Computed values

Formula; System; Functional; Remark; Transition level above valence band of 4H-SiC (+1/-1) [eV]; Transition level below conduction band of 4H-SiC (+1/-1) [eV]; Transition level above valence band of amorphous SiO2 (+1/-1) [eV]; Transition level below conduction band of amorphous SiO2 (+1/-1) [eV]
H_i near the SiO2/4H-SiC(11-20) interface; 4.3 Å inside a-SiO2 from interface 1, coordinated by 1 O (q = +1) or 1 Si (q = -1); HSE06 hybrid DFT; "one site in one model; not converged with the cell's size; this method missed its lab check"; 2.42; 0.71; 4.73; 2.74